- IrFeBr₆ (P3̄1c, #163): r2SCAN+U+rVV10 separation of the two highest valence bands in the VBM spin channel 0.00 eV
- Cs2K3IrO6 (C2/m): r²SCAN separation of the two highest valence bands in the VBM spin channel 0.00 eV
- NpH₂Br₈ (C2/m, #12): r2SCAN+rVV10 separation of the two highest valence bands in the VBM spin channel 0.04 eV
- PuTlNa₂Cl₆ (R3, #146): r2SCAN+rVV10 separation of the two highest valence bands in the VBM spin channel 0.18 eV, magnitude of the VBM offset between spin channels 1.62 eV
- La3OsO7 (Cmcm): r²SCAN separation of the two highest valence bands in the VBM spin channel 0.00 eV
- CuAgLiBr₄ (Imma, #74): r2SCAN+rVV10 separation of the two highest valence bands in the VBM spin channel 0.00 eV
- CaVO3 (P-1): r2SCAN+U separation of the two highest valence bands in the VBM spin channel 0.00 eV
- LiMoSb2O8 (Cmmm): r2SCAN+U separation of the two highest valence bands in the VBM spin channel 1.44 eV
- MnLiFrSe₂ (I4̄m2, #119): r2SCAN+rVV10 separation of the two highest valence bands in the VBM spin channel 0.42 eV
- cubic nickel diselenide: r²SCAN separation of the two highest valence bands in the VBM spin channel 0.00 eV
- RuMg₂Ag₃O₆ (C2/m, #12): r²SCAN separation of the two highest valence bands in the VBM spin channel 0.11 eV
- MnK₄Br₆ (R3̄c, #167): r2SCAN+U+rVV10 separation of the two highest valence bands in the VBM spin channel 0.00 eV